DFT results

- NiIrGa2 in Fm-3m: r2SCAN+rVV10 formation energy -0.37 eV/atom